Calculated properties

compound  space group  case  method  result
HfNbS4  #164  ε_[1-100] = +1.6%, uniaxial  MS1  density of states within about 0.4 eV of the Fermi energy 0.347 states/eV per atom
TaMo2S4  C2/m  -  MS-PBEl  heat of formation -0.6 eV/atom